amorphous HfO2 with 6.7 OH per nm², adsorbed product of the step O-Hf(C5H5)(NMe2)2* + H2O → O-Hf(C5H5)(NMe2)(OH)* + HNMe2 (earlier: HfCp(NMe2)3 binds at O-H and loses NMe2 as HNMe2), coverage 0.84 per nm²; r2SCAN on r2SCAN+rVV10 geometries (remark: one small patch, and a learned potential made the glass; the product may have lower forms); E_vac(with adsorbate) − E_vac(without adsorbate) 0.00 eV
α-cristobalite SiO2(101) with 4.9 single silanols per nm², adsorbed product of the step O-GaMe2* + O3 → O-GaMe(OOOMe)* (earlier: GaMe3 binds at O-H and loses Me as CH4), coverage 0.61 per nm²; r2SCAN on r2SCAN+rVV10 geometries (remark: the product may have lower forms); E_vac(with adsorbate) − E_vac(without adsorbate) 0.01 eV